Calculated properties

amorphous ZrSiO4 network, one triplet O2 molecule, at one cell's bottleneck, in a ring of 1 Zr, 5 Si and 6 O atoms, centred 1.55 Å from the nearest atom of the undisturbed glass, closest contact O to Zr 2.33 Å by transition-state theory on r²SCAN+rVV10 (remark: not checked against measurements; a learned potential made the glass; the search can miss sites where the gas takes an electron or reacts; a lower path may be missing; uncertain by an order of magnitude or more; a real film may be far more permeable) → log10 permeability coefficient (mol m⁻¹ s⁻¹ Pa⁻¹) for that cell at 25 °C, dilute gas -50.3, log10 permeability coefficient (mol m⁻¹ s⁻¹ Pa⁻¹) for that cell at 200 °C, dilute gas -37.6, log10 permeability coefficient (mol m⁻¹ s⁻¹ Pa⁻¹) for that cell at 400 °C, dilute gas -31.1, log10 permeability coefficient (mol m⁻¹ s⁻¹ Pa⁻¹) for that cell at 900 °C, dilute gas -24.4
amorphous Y2O3 network, one N2 molecule by transition-state theory on r²SCAN on r²SCAN+rVV10 geometries (remark: not checked against measurements; a learned potential made the glass; uncertain by an order of magnitude or more; a real film may be far more permeable; in some cells the gas is partly an ion, which semilocal DFT favours, or a lower path may be missing, or one of the path's saddles is unconfirmed, so the barrier may be too low) → median log10 gas permeability over 5 cells (mol·m⁻¹·s⁻¹·Pa⁻¹, dilute limit, 25 °C) -78.1, median log10 gas permeability over 5 cells (mol·m⁻¹·s⁻¹·Pa⁻¹, dilute limit, 200 °C) -55.1, median log10 gas permeability over 5 cells (mol·m⁻¹·s⁻¹·Pa⁻¹, dilute limit, 400 °C) -43.3
amorphous Zr2Al2O7, one Ne atom, at one cell's bottleneck, in a ring of 3 Al, 2 Zr and 5 O atoms, centred 1.2 Å from the nearest atom of the undisturbed glass, closest contact Ne to O 2.11 Å by transition-state theory on r²SCAN+rVV10 (remark: not checked against measurements; a learned potential made the glass; bonds of the glass change; counted from a lower form of the glass; uncertain by an order of magnitude or more; a real film may be far more permeable) → log10 permeability coefficient (mol m⁻¹ s⁻¹ Pa⁻¹) for that cell at 25 °C, dilute gas -62.7, log10 permeability coefficient (mol m⁻¹ s⁻¹ Pa⁻¹) for that cell at 200 °C, dilute gas -44.8, log10 permeability coefficient (mol m⁻¹ s⁻¹ Pa⁻¹) for that cell at 400 °C, dilute gas -35.7
amorphous GeSe2, one He atom by transition-state theory on r²SCAN on r²SCAN+rVV10 geometries (remark: not checked against measurements; a learned potential made the glass; uncertain by an order of magnitude or more; a real film may be far more permeable) → median log10 gas permeability over 5 cells (mol·m⁻¹·s⁻¹·Pa⁻¹, dilute limit, 25 °C) -18.9, median log10 gas permeability over 5 cells (mol·m⁻¹·s⁻¹·Pa⁻¹, dilute limit, 200 °C) -16.8, median log10 gas permeability over 5 cells (mol·m⁻¹·s⁻¹·Pa⁻¹, dilute limit, 400 °C) -15.7
amorphous TiSi2O6, one N2 molecule, at one cell's bottleneck, in a ring of 3 Ti, 3 Si and 6 O atoms, centred 2.08 Å from the nearest atom of the undisturbed glass, closest contact N to O 2.59 Å by transition-state theory on r²SCAN+rVV10 (remark: not checked against measurements; a learned potential made the glass; uncertain by an order of magnitude or more; a real film may be far more permeable) → log10 permeability coefficient (mol m⁻¹ s⁻¹ Pa⁻¹) for that cell at 25 °C, dilute gas -35.4, log10 permeability coefficient (mol m⁻¹ s⁻¹ Pa⁻¹) for that cell at 200 °C, dilute gas -28.0, log10 permeability coefficient (mol m⁻¹ s⁻¹ Pa⁻¹) for that cell at 400 °C, dilute gas -24.2, log10 permeability coefficient (mol m⁻¹ s⁻¹ Pa⁻¹) for that cell at 900 °C, dilute gas -20.2
amorphous Hf2Si2O5N2 network, one H2 molecule by transition-state theory on r²SCAN on r²SCAN+rVV10 geometries (remark: not checked against measurements; a learned potential made the glass; uncertain by an order of magnitude or more; a real film may be far more permeable; in some cells what the saddle joins is unconfirmed, or the barrier is only a lower bound for its path) → median log10 gas permeability over 5 cells (mol·m⁻¹·s⁻¹·Pa⁻¹, dilute limit, 25 °C) -34.3, median log10 gas permeability over 5 cells (mol·m⁻¹·s⁻¹·Pa⁻¹, dilute limit, 200 °C) -26.6, median log10 gas permeability over 5 cells (mol·m⁻¹·s⁻¹·Pa⁻¹, dilute limit, 400 °C) -22.7, median log10 gas permeability over 5 cells (mol·m⁻¹·s⁻¹·Pa⁻¹, dilute limit, 900 °C) -18.7
organosilicate glass (SiCOH) with 25% of the bridging O atoms replaced by CH2 (Si32C16O48H32 supercell), one NH3 molecule, at one cell's bottleneck, in a ring of 10 Si, 3 C and 7 O atoms, centred 2.07 Å from the nearest atom of the undisturbed glass, closest contact H to O 1.94 Å by transition-state theory on r²SCAN+rVV10 (remark: not checked against measurements; the glass is a bond-switching model; uncertain by an order of magnitude or more; a real film may be far more permeable) → log10 permeability coefficient (mol m⁻¹ s⁻¹ Pa⁻¹) for that cell at 200 °C, dilute gas -18.7, log10 permeability coefficient (mol m⁻¹ s⁻¹ Pa⁻¹) for that cell at 400 °C, dilute gas -17.4
amorphous GeO2 network, one NH3 molecule by transition-state theory on PBE0-D3(BJ) on r²SCAN+rVV10 geometries (remark: not checked against measurements; a learned potential made the glass; uncertain by an order of magnitude or more; a real film may be far more permeable; in some cells a lower path may be missing, or one of the path's saddles is unconfirmed, so the barrier may be too low) → median log10 gas permeability over 5 cells (mol·m⁻¹·s⁻¹·Pa⁻¹, dilute limit, 200 °C) -19.5, median log10 gas permeability over 5 cells (mol·m⁻¹·s⁻¹·Pa⁻¹, dilute limit, 400 °C) -18.2
silicon-rich hydrogenated amorphous silicon nitride (SiN:H) with 13% H (modelled as Si52N56H16), one NH3 molecule, at one cell's bottleneck, centred 1.57 Å from the nearest atom of the undisturbed glass, closest contact H to H 1.31 Å by transition-state theory on r²SCAN+rVV10 (remark: not checked against measurements; the glass is a bond-switching model; bonds of the glass change; for the intact gas, which may also react with the glass; the gas only turns or shifts at the saddle; a lower path may be missing; uncertain by an order of magnitude or more; a real film may be far more permeable) → log10 permeability coefficient (mol m⁻¹ s⁻¹ Pa⁻¹) for that cell at 200 °C, dilute gas -51.8, log10 permeability coefficient (mol m⁻¹ s⁻¹ Pa⁻¹) for that cell at 400 °C, dilute gas -41.3
H12Si108 model of a-Si:H with 10% H, one Ar atom, at one cell's bottleneck, in a ring of 11 Si atoms, centred 2.18 Å from the nearest atom of the undisturbed glass, closest contact Ar to Si 2.61 Å by transition-state theory on r²SCAN+rVV10 (remark: not checked against measurements; a learned potential made the glass; uncertain by an order of magnitude or more; a real film may be far more permeable) → log10 permeability coefficient (mol m⁻¹ s⁻¹ Pa⁻¹) for that cell at 25 °C, dilute gas -103.8, log10 permeability coefficient (mol m⁻¹ s⁻¹ Pa⁻¹) for that cell at 200 °C, dilute gas -70.8, log10 permeability coefficient (mol m⁻¹ s⁻¹ Pa⁻¹) for that cell at 400 °C, dilute gas -54.1
amorphous Na2Si2O5 network, one H2 molecule, at one cell's bottleneck, in a ring of 2 Na, 3 Si and 5 O atoms, centred 1.74 Å from the nearest atom of the undisturbed glass, closest contact H to O 2.01 Å by transition-state theory on r²SCAN+rVV10 (remark: not checked against measurements; a learned potential made the glass; bonds of the glass change; uncertain by an order of magnitude or more; a real film may be far more permeable) → log10 permeability coefficient (mol m⁻¹ s⁻¹ Pa⁻¹) for that cell at 25 °C, dilute gas -25.5, log10 permeability coefficient (mol m⁻¹ s⁻¹ Pa⁻¹) for that cell at 200 °C, dilute gas -21.0, log10 permeability coefficient (mol m⁻¹ s⁻¹ Pa⁻¹) for that cell at 400 °C, dilute gas -18.8
amorphous CaMgSi2O6 network, one Ar atom by transition-state theory on r²SCAN on r²SCAN+rVV10 geometries (remark: not checked against measurements; a learned potential made the glass; uncertain by an order of magnitude or more; a real film may be far more permeable; in some cells a lower path may be missing, or the top is approximate, as no saddle converged) → median log10 gas permeability over 5 cells (mol·m⁻¹·s⁻¹·Pa⁻¹, dilute limit, 25 °C) -59.7, median log10 gas permeability over 5 cells (mol·m⁻¹·s⁻¹·Pa⁻¹, dilute limit, 200 °C) -42.9, median log10 gas permeability over 5 cells (mol·m⁻¹·s⁻¹·Pa⁻¹, dilute limit, 400 °C) -34.4, median log10 gas permeability over 5 cells (mol·m⁻¹·s⁻¹·Pa⁻¹, dilute limit, 900 °C) -25.8
amorphous ZnSnO3 network, one H2O molecule by transition-state theory on r²SCAN on r²SCAN+rVV10 geometries (remark: not checked against measurements; a learned potential made the glass; for the intact gas, which may also react with the glass; may be too low, as a cell with no path isn't counted; uncertain by an order of magnitude or more; a real film may be far more permeable) → decadic logarithm of the gas permeability coefficient in mol/(m s Pa), dilute gas at 200 °C, median from a single cell -46.8, decadic logarithm of the gas permeability coefficient in mol/(m s Pa), dilute gas at 400 °C, median from a single cell -37.8
amorphous La2Si2O7 network, one Ar atom by transition-state theory on r²SCAN+rVV10 (remark: not checked against measurements; a learned potential made the glass; uncertain by an order of magnitude or more; a real film may be far more permeable; in some cells one of the path's saddles is unconfirmed, so the barrier may be too low, or what the saddle joins is unconfirmed, or the top is approximate, as no saddle converged) → median log10 gas permeability over 5 cells (mol·m⁻¹·s⁻¹·Pa⁻¹, dilute limit, 25 °C) -60.7, median log10 gas permeability over 5 cells (mol·m⁻¹·s⁻¹·Pa⁻¹, dilute limit, 200 °C) -43.5, median log10 gas permeability over 5 cells (mol·m⁻¹·s⁻¹·Pa⁻¹, dilute limit, 400 °C) -34.8, median log10 gas permeability over 5 cells (mol·m⁻¹·s⁻¹·Pa⁻¹, dilute limit, 900 °C) -25.9
amorphous HfAl2O5 network, one Ne atom by transition-state theory on r²SCAN on r²SCAN+rVV10 geometries (remark: not checked against measurements; a learned potential made the glass; uncertain by an order of magnitude or more; a real film may be far more permeable; in some cells the top is approximate, as no saddle converged, or what the saddle joins is unconfirmed, or the barrier is only a lower bound for its path) → median log10 gas permeability over 5 cells (mol·m⁻¹·s⁻¹·Pa⁻¹, dilute limit, 25 °C) -65.2, median log10 gas permeability over 5 cells (mol·m⁻¹·s⁻¹·Pa⁻¹, dilute limit, 200 °C) -46.3, median log10 gas permeability over 5 cells (mol·m⁻¹·s⁻¹·Pa⁻¹, dilute limit, 400 °C) -36.8